DFT results

We ran DFT-PBEsol on Pb₂Li₂Se₃ in No. 12 and found that its formation energy is -0.8 eV atom⁻¹.
We ran DFT-PBEsol on AlZn₃La in No. 107 and found that its volume is 19 Å^3/atom.
We ran PET-OMat-S (machine-learned potential) on InBSb₂ in No. 160 and found that its formation energy is 0.4 eV atom⁻¹.
When Fe₅Te₈ in No. 12 (on the lattice of V5Te8) is calculated with PBEsol+DMFT, the largest long-lived d-shell local moment in the paramagnetic state is 2.018 Bohr magnetons, the largest instantaneous d-electron local moment is 2.402 Bohr magnetons and the quasiparticle mass enhancement is 2.767.
We ran SevenNet-l3i5 (machine-learned potential) on CrMoCN in P3m1 (+2% biaxial strain in the (0001) plane) and found that its energy difference ΔE with respect to the unstrained lattice is 14.04 meV per atom and its mean in-plane stress σ_∥ (positive = tensile) is 11.09 GPa.
We ran r²SCAN+D3(BJ) on TiNBr in No. 166 (+1.5% biaxial strain in the (0001) plane) and found that its cell parameter a is 3.483 Å, its unit-cell edge length c is 28.09 Å, its mass density is 4.787 g/cc, its mean nearest-neighbor separation is 2.238 Å, its shortest center-to-vertex distance in the Br coordination polyhedron is 2.758 Å and its maximum distance from Br to its first-shell neighbors is 3.021 Å.
When AgCuSbO₃ in No. 7 is calculated with DFT-r2SCAN, the electron effective mass is 1.89 m_0.
When Al₂BP₂As in No. 119 is calculated with DFT-PBEsol, the bulk elastic modulus is 97 GPa.